First-principles data

Task: estimate the PET-OMat-S (machine-learned potential) result for ZrTa3Nb4 (P4/mmm, tetragonal).
Answer: lowest optical phonon frequency at Γ (imaginary shown as negative) 79.15 cm⁻¹

Q: What does SOGGA11 give for RhPdAs (P4/nmm, tetragonal)?
A: The lowest optical phonon frequency at Γ (imaginary shown as negative) is 45.06 cm⁻¹.

Q: What does BEEF-vdW give for LuTaSe4 (P2/c, monoclinic)?
A: The lowest optical phonon frequency at Γ (imaginary shown as negative) is 29.00 cm⁻¹.

Task: estimate the PET-MAD-S 1.6 (machine-learned potential) result for Ti2ZnN (P6_3/mmc, hexagonal) (+2% biaxial strain in the (0001) plane, other dimensions held).
Answer: lowest optical phonon frequency at Γ (imaginary shown as negative) 78.32 cm⁻¹

Q: What does GGA-PBEsol give for Ti2VNi (P4/mmm, tetragonal)?
A: The lowest optical phonon frequency at Γ (imaginary shown as negative) is 168.9 cm⁻¹, the basal-plane resistivity due to electron-phonon scattering at 300 K is 28.23 micro-ohm cm, the c-axis electron-phonon resistivity at 300 K is 43.40 micro-ohm cm, the λ is 0.733 and the electronic mean free path at T = 300 K is 2.496 nm.

Q: What does r2SCAN meta-GGA give for Ca2Nb2O7 (C2/m, monoclinic)?
A: The lowest optical phonon frequency at Γ (imaginary shown as negative) is 81.00 cm⁻¹, the average κL at 300 K is 4.673 W/(m K) and the lattice thermal conductivity (κxx + κyy + κzz)/3 at 300 K with one isotope per element is 4.681 W/(m K).

Q: What does PET-OMat-S (machine-learned potential) give for VMoSi4C6 (P3m1)?
A: The lowest optical phonon frequency at Γ (imaginary shown as negative) is 79.42 cm⁻¹.

Task: estimate the GGA-PBEsol result for KSrTlCl6 (P312).
Answer: lowest optical phonon frequency at Γ (imaginary shown as negative) 13.25 cm⁻¹, average ε∞ 2.849 and mean long-wavelength refractive index 1.688

Q: What does r2SCAN+D3(BJ) give for TaWS3Te (P3m1, trigonal) (+2% uniaxial strain along [1-100])?
A: The lowest optical phonon frequency at Γ (imaginary shown as negative) is 22.62 cm⁻¹.

Task: estimate the GGA-PBEsol result for AlPd2Cu (Fm-3m, cubic).
Answer: lowest optical phonon frequency at Γ (imaginary shown as negative) 149.8 cm⁻¹

Task: estimate the GGA-PBEsol result for LaLuPt2 (Amm2, orthorhombic).
Answer: lowest optical phonon frequency at Γ (imaginary shown as negative) 66.40 cm⁻¹

Task: estimate the GGA-PBEsol result for YZrCu (P4/nmm, tetragonal).
Answer: lowest optical phonon frequency at Γ (imaginary shown as negative) 94.38 cm⁻¹